Simulation summary

At the SevenNet-0 (machine-learned potential) level, a (100) slab of tetragonal Cs2CuMnCl6 (I4/mmm) (d_slab = 10.8 Å) shows an E_surf of 0.09 J m⁻².